DFT results

Task: estimate the r²SCAN+rVV10 result for K7AuH5 in Cmcm, #63.
Answer: enthalpy of formation -0.23 eV per atom

Q: What does r²SCAN+rVV10 give for KTlTcBr6 in P-31c, #163?
A: The enthalpy of formation is -0.95 eV per atom.

Q: What does r2SCAN meta-GGA give for FeNiIr4Ga2 in P4/mmm, #123?
A: The enthalpy of formation is -0.29 eV per atom.

Q: What does r2SCAN meta-GGA give for Pt3Ge4 in C2/m, #12?
A: The enthalpy of formation is -0.35 eV per atom.

Task: estimate the r²SCAN+U result for Rb2PuBr6 in Fm-3m, #225.
Answer: enthalpy of formation -1.83 eV per atom

Task: estimate the r2SCAN meta-GGA result for Sc3MgNi8 in R3m, #160.
Answer: enthalpy of formation -0.43 eV per atom

Task: estimate the r2SCAN meta-GGA result for HfTiP2 in P-3m1.
Answer: enthalpy of formation -1.37 eV per atom

Task: estimate the r2SCAN meta-GGA result for HfPt4Zn2Ga in P4/mmm, #123.
Answer: enthalpy of formation -0.76 eV per atom

Q: What does r2SCAN meta-GGA give for LaAuGe2 in Cmcm?
A: The enthalpy of formation is -0.70 eV per atom.

Task: estimate the r²SCAN+rVV10 result for Ba2AlCrTe5 in Cmc21, #36.
Answer: enthalpy of formation -1.19 eV per atom

Q: What does r2SCAN meta-GGA give for Sr2Mg16In in R3m, #160?
A: The enthalpy of formation is -0.08 eV per atom.

Q: What does r2SCAN meta-GGA give for SrMg6Zn4 in P-6m2, #187?
A: The enthalpy of formation is -0.14 eV per atom.